{"compound": "monoclinic ZrO2(-111) hydroxylated to 4.5 bridged OH groups/nm²", "system": "Zr atom (in C4H13N2OZr; bonded to 2 N and O, and to 2 O of the surface) of the adsorbed product of the step O-Zr(NMe2)3* + H2O → O-Zr(NMe2)2(OH)* + HNMe2 (earlier: Zr(NMe2)4 binds at O-H and loses NMe2 as HNMe2), surface coverage 0.75 nm⁻²", "method": "r2SCAN ΔSCF on r2SCAN+rVV10 geometries", "remark": "not checked against measurements; the product may have lower forms; less sure for a transition metal in a compound", "core-level Zr 3d5/2 binding-energy shift (relative to Zr bonded to 4 N in gaseous Zr(NMe2)4) [eV]": 0.35, "initial-state part of the Zr 3d5/2 shift (relative to Zr bonded to 4 N in gaseous Zr(NMe2)4) [eV]": 1.07, "final-state (screening) part of the Zr 3d5/2 shift (relative to Zr bonded to 4 N in gaseous Zr(NMe2)4) [eV]": -0.72}